one-shot HSE06 on r²SCAN+rVV10 orbitals and geometries run on free-standing (011) slab of monoclinic (P21/c) Hf₀.₅Zr₀.₅O₂ with 8 cation layers, Hf and Zr in alternate planes, with 3 HCl taken up on each face per 38 Å² cell (remark: this method missed its lab check; some molecules are loosely bound and turn easily; sensitive to the arrangement of H; the k-mesh can miss a band edge) finished: ionization energy from the bulk VBM at the surface with the higher vacuum level = 9.50 eV, ionisation energy from the bulk band edge (face with the lower vacuum level) = 8.72 eV